Crystal; Case; Functional; Remark; Result
reaction Mo(C6H6)2* + O* → Mo(cyclo[CCHCHCHCHCH])(C6H6)* + OH* on Mo(110) precovered with 9.1 O per nm²; 1.75 nm² surface supercell; rev-vdW-DF2; the barrier may be far too high, as the path may not begin at the reactant's lowest pose; zero-point energy correction to the forward activation energy -0.13 eV
vacant N site close to the coherent, pseudomorphic Al₀.₂₅Ga₀.₇₅N/GaN(0001) interface; 6.0 Å into the Al0.25Ga0.75N from interface 1, the Ga face, (0001), of GaN against Al0.25Ga0.75N, total charge +1, reaction: the N vacancy + H2 → 2 H on its cations; r2SCAN; "one path at one site in one model; the H2 is bound to the site; only H's modes are counted; not checked against measurements"; "ZPE correction to the forward barrier (H) -0.119 eV; ZPE correction to the forward barrier (D) -0.084 eV; ZPE correction to the reverse activation energy (H) -0.053 eV; ΔE_ZPE,rev (D) -0.038 eV; ZPE(final state) − ZPE(initial state), H isotope -0.066 eV; zero-point energy contribution to ΔE of reaction, with deuterium -0.047 eV"
SiO2 on Si0.75Ge0.25(001) strained to Si; Si dangling bond (backed by two Si and one Ge, a model of the Pb1 centre) near the interface, 1.0 Å into the Si0.75Ge0.25 from interface 1, total charge 0, reaction: Si-H + HCl → Si-Cl + H2; r2SCAN; "one path at one site in one model; only H's modes are counted; not checked against measurements"; "ZPE correction to the forward barrier (H) -0.037 eV; ZPE correction to the forward barrier (D) -0.026 eV; ZPE correction to the reverse activation energy (H) -0.027 eV; ΔE_ZPE,rev (D) -0.019 eV; ZPE(final state) − ZPE(initial state), H isotope -0.010 eV; zero-point energy contribution to ΔE of reaction, with deuterium -0.007 eV"
ordinary Si-N bond near the interface of Si₃N₄ with Si(001); 1.8 Å into the amorphous Si3N4 from interface 1, total charge 0, reaction: among the atoms of Si-N + H2O, a step that breaks Si-N and O-H and forms Si-O and N-H; r2SCAN; "one path at one site in one model; a more direct path may be much lower; only H's modes are counted, with one too many at the saddle; not checked against measurements"; "ZPE correction to the forward barrier (H) -0.030 eV; ZPE correction to the forward barrier (D) -0.021 eV; ZPE correction to the reverse activation energy (H) -0.029 eV; ΔE_ZPE,rev (D) -0.021 eV; ZPE(final state) − ZPE(initial state), H isotope -0.001 eV; zero-point energy contribution to ΔE of reaction, with deuterium -0.001 eV"
AsGaIn≡As• centre near the interface of Al₂O₃ on As-terminated In₀.₅Ga₀.₅As(001); 1.4 Å into the In0.5Ga0.5As from interface 2, the lower As-terminated (001) face of In0.5Ga0.5As against Al2O3, total charge 0, reaction: As-H → H in one of that atom's back bonds; r2SCAN; "one path at one site in one model; the bonds that change differ from those named; the reactants have a lower arrangement; only H's modes are counted; not checked against measurements"; "ZPE correction to the forward barrier (H) -0.074 eV; ZPE correction to the forward barrier (D) -0.052 eV; ZPE correction to the reverse activation energy (H) -0.076 eV; ΔE_ZPE,rev (D) -0.054 eV; ZPE(final state) − ZPE(initial state), H isotope 0.002 eV; zero-point energy contribution to ΔE of reaction, with deuterium 0.001 eV"
O vacancy in the vicinity of the a-HfO₂/a-La₂O₃ interface; 1.3 Å into the amorphous HfO2 from interface 1, total charge +1, reaction: H in the O vacancy → the vacancy + H on a nearby anion; r2SCAN; "one path at one site in one model; the products have a lower arrangement; only H's modes are counted; not checked against measurements"; "ZPE correction to the forward barrier (H) -0.023 eV; ZPE correction to the forward barrier (D) -0.016 eV; ZPE correction to the reverse activation energy (H) -0.161 eV; ΔE_ZPE,rev (D) -0.114 eV; ZPE(final state) − ZPE(initial state), H isotope 0.138 eV; zero-point energy contribution to ΔE of reaction, with deuterium 0.098 eV"
In dangling bond (backed by two As and two O) near the Al₂O₃/In-terminated InAs(001) interface; 1.0 Å into the InAs from interface 1, the upper cation-terminated (001) face of InAs against Al2O3, total charge +1, reaction: In-H + H in a bond of the channel → bare In + H2; r2SCAN; "one path at one site in one model; the bonds that change differ from those named; may include a change elsewhere in the stack; only H's modes are counted; not checked against measurements"; "ZPE correction to the forward barrier (H) -0.090 eV; ZPE correction to the forward barrier (D) -0.064 eV; ZPE correction to the reverse activation energy (H) -0.131 eV; ΔE_ZPE,rev (D) -0.092 eV; ZPE(final state) − ZPE(initial state), H isotope 0.040 eV; zero-point energy contribution to ΔE of reaction, with deuterium 0.028 eV"